formula	case	functional	remark	passivation reaction energy (negative if exothermic) exchanging atoms with rhombohedral Sb and Si (Fermi level at mid-gap of Si) [eV]
Sb substituting for the Si atom at a dangling-bond site (three Si back bonds) near the Al₂O₃/Si(001) interface	0.9 Å into the silicon from its upper (001) interface with Al₂O₃ (interface 1)	HISS	one site in one model; not checked against measurements	-0.73
substitutional Sb at the Si of a dangling bond backed by two N and one O, close to the interface between a Si₂N₂O overlayer and Si(001)	d_int = 3.4 Å (in a-Si₂N₂O, from interface #2)	HISS	one site in one model; not checked against measurements	3.11